formula  symmetry  case  functional  enthalpy of mixing [meV atom⁻¹]  regular solution parameter Ω [eV per shared site]  D_calc [g/cm^3]  volume in excess of the Vegard's law prediction [%]
Pd0.278Mn0.722NiAs  P-62m, #189  chemically disordered alloy  DFT-r2SCAN  8.0  0.120  8.22  -0.3
AlSb0.927N0.073  F-43m  random alloy  r²SCAN+rVV10  106.0  3.142  4.31  -0.8